Computed values

* nitrogen interstitial (N_i) in the vicinity of the Si(001)–SiO2 interface (structural model 2), 1.3 Å into Si, measured from interface 1, 3 Si bonds (q = +1), 3 Si bonds (q = -1): TASK (remark: one site in one model; shallow levels aren't counted; includes a wider rearrangement of the stack; the defect moves or rebonds away from this site) ground-state charge state in the p-type limit (EF at the Si VBM) 1 e, equilibrium charge state at EF = EC in Si -1 e